First-principles data

Formula, Space group, Method, Density-of-states mass of conduction electrons [m_e], 300 K effective density of conduction-band states N_C [cm^-3], E_CB2 − E_CB1 [eV], m_h [m_e], m_dh* [m_e], Effective valence band density of states (300 K) [cm^-3]
Br₄Cl₂K₂Ti, "C2/m, no. 12", r2SCAN+rVV10, 4.4, 2.3e+20, 0.05, 1.3, 2.5, 1e+20
C₁₄H₁₅ClN₄O, "P1̄, no. 2", r2SCAN+rVV10, 10, 7.9e+20, 0.12, 12, 12, 9.9e+20